First-principles data

When LaTaO₄ [C2/c, #15] is calculated with r2SCAN, Reuss's bound at 300 K, the bulk modulus (Reuss bound) at room temperature calculated with r²SCAN is 120.3 GPa.
When PdPb [P6₃/mmc, #194] is calculated with r2SCAN, Reuss's bound at 300 K, the bulk modulus (Reuss bound) at room temperature calculated with r²SCAN is 85.3 GPa.
When ThC₂ [I4/mmm, #139] is calculated with r2SCAN, Reuss's bound at 300 K, the bulk modulus (Reuss bound) at room temperature calculated with r²SCAN is 139.4 GPa.
As measured, ZrGeO4 (I41/a) has a bulk modulus of 238 GPa. When ZrGeO4 [I41/a] is calculated with r2SCAN, Reuss's bound at 300 K, the bulk modulus (Reuss bound) at room temperature calculated with r²SCAN is 216.7 GPa.
We ran r2SCAN, Reuss's bound at 300 K on ZnRh2O4 [Fd-3m] and found that its bulk modulus (Reuss bound) at room temperature calculated with r²SCAN is 194.0 GPa.
We ran r2SCAN, Reuss's bound at 300 K on BeB₂O₄ [P1̄, #2] and found that its bulk modulus (Reuss bound) at room temperature calculated with r²SCAN is 250.0 GPa.